DFT results

r2SCAN ΔSCF gives a metal with a share of the trapped electrons at interstitial H (charge -1; with two electrons trapped on metals) in a-In-Ga-O (cation ratio In:Ga = 1:1) (remark: not checked against measurements; a learned potential made the glass; some sites may ionize in a larger cell; most sites include a lasting rearrangement of the glass; most sites are probably less stable than at charge +1) a 1σ of the Ga 2p CLS (N = 11 sites with Ga as that atom) of 0.32 eV.
LAK ΔSCF on r2SCAN geometries predicts that the nearest metal to an H on metal at an O vacancy holding one H (charge -1; with two electrons trapped on metals) in InGaZnO4 (amorphous, quench rate = 3 K/ps) (remark: not checked against measurements; a learned potential made the glass; most sites may ionize in a larger cell; some sites include a lasting rearrangement of the glass; most sites are probably less stable than at charge +1) has a 1σ of the Ga 2p CLS (N = 7 sites with Ga as that atom) of 0.29 eV.
r2SCAN ΔSCF gives the nearest metal to an H on metal at an O vacancy holding one H (charge -1; with two electrons trapped on metals) in amorphous 2:1:3 indium-gallium-zinc oxide (remark: not checked against measurements; a learned potential made the glass; most sites may ionize in a larger cell; some sites aren't minima in HSE06; some sites include a lasting rearrangement of the glass; most sites are probably less stable than at charge +1) a 1σ of the Ga 2p CLS (N = 4 sites with Ga as that atom) of 0.20 eV, a 1σ of the In 3d CLS (N = 8 sites with In as that atom) of 0.39 eV and a 1σ of the Zn 2p CLS (N = 11 sites with Zn as that atom) of 0.25 eV.
HSE06 ΔSCF on r2SCAN geometries gives a metal with a share of the trapped electrons at an O vacancy holding one H (charge -1; with two electrons trapped on metals) in a-In-Ga-O (cation ratio In:Ga = 3:1) (remark: not checked against measurements; a learned potential made the glass; most sites may ionize in a larger cell; some sites aren't minima in HSE06; some sites include a lasting rearrangement of the glass; most sites are probably less stable than at charge +1) a 1σ of the Ga 2p CLS (N = 8 sites with Ga as that atom) of 0.29 eV and a 1σ of the In 3d CLS (N = 25 sites with In as that atom) of 0.26 eV.
HSE06 ΔSCF on r2SCAN geometries gives the metal atom (of those within 4 Å) whose 1s level changes most at interstitial H (charge +1) in amorphous 3:1:2 indium-gallium-zinc oxide (remark: not checked against measurements; a learned potential made the glass; some sites aren't minima in HSE06; some sites include a lasting rearrangement of the glass) a 1σ of the Ga 2p CLS (N = 7 sites with Ga as that atom) of 0.37 eV and a 1σ of the In 3d CLS (N = 11 sites with In as that atom) of 0.26 eV.